Simulation summary

amorphous InGaZnO4, O atom (bonded to 1 In, 1 Ga and 1 Zn; 3.33 Å from the defect) at interstitial H (charge -1; as a hydroxyl; nearest metals Ga at 2.3 Å, Ga at 2.5 Å, Zn at 2.8 Å, In at 2.9 Å and In at 3.0 Å) / LAK on r2SCAN geometries (remark: such values missed their lab check; a learned potential made the glass; it may ionize in a larger cell; metals trap two of the electrons, and in HSE06 such forms are almost never as stable as charge +1; includes a lasting rearrangement of the glass) / oxygen-17 quadrupolar coupling C_Q 5.04 MHz